Simulation summary

DFT-LDA run on Ca2Co3Au [R-3m] (remark: without LO-TO splitting) finished: highest optical phonon frequency at Γ = 251 1/cm
MACE-MPA-0 (machine-learned potential) run on Fe2CdSi [P4/mmm] (remark: without LO-TO splitting) finished: highest optical phonon frequency at Γ = 325 1/cm
GGA-PBEsol run on Ba2AuN [Cmcm] (remark: without LO-TO splitting) finished: highest optical phonon frequency at Γ = 327 1/cm
r²SCAN run on Cu2TeSe6 [P-31m] (remark: without LO-TO splitting) finished: highest optical phonon frequency at Γ = 182 1/cm
HSE run on CoAgSn6 [R-3] (remark: without LO-TO splitting) finished: highest optical phonon frequency at Γ = 262 1/cm
HSE run on Ca2PtAu [Amm2], +2.4% axial strain in the [100] direction (remark: without LO-TO splitting) finished: highest optical phonon frequency at Γ = 207 1/cm
SevenNet-0 (machine-learned potential) run on Pt2Ni2Ru3Rh [I4mm] (remark: without LO-TO splitting) finished: highest optical phonon frequency at Γ = 216 1/cm
MACE-MPA-0 (machine-learned potential) run on TiCu2Al4 [R-3m] (remark: without LO-TO splitting) finished: highest optical phonon frequency at Γ = 323 1/cm